Calculated properties

Task: estimate the r²SCAN result for Cd4Se3Te (Pm).
Answer: unit cell dimension a 7.207 Å, b 4.414 Å and c lattice constant 7.640 Å

Q: What does PBEsol give for a substitutional Mn impurity at the Fe site (MnFe) in cubic MgHfFe4 (F-43m) (1 of 16 replaced)?
A: The unit cell dimension a is 6.785 Å, the doped-site bond distance d_avg, averaged over the 6 nearest neighbours is 2.381 Å and the change in average atomic volume is -0.104 %.